Computed values

We ran r2SCAN on r2SCAN+rVV10 geometries on a surface Zn atom (bonded to 4 O; 1.3 Å below the adsorbate-free surface's top heavy atom; one of 3 alike) beside reacted ZnEt2 (split into C2H5Zn (on O) and C2H5 (on Zn)) on hydroxylated w-ZnO(0001) with a bridging OH coverage of 5.6 nm⁻² (adsorption density 0.92 nm⁻²) (remark: the slab has an unscreened polarization field; other products may be lower) and found that its Bader charge on Zn in the ground state is 1.29 e, its Bader charge of Zn with the core hole (hole charge included) is 1.84 e and its spread of the Zn 2p3/2 initial-state shifts across like atoms (highest minus lowest) is 0.11 eV.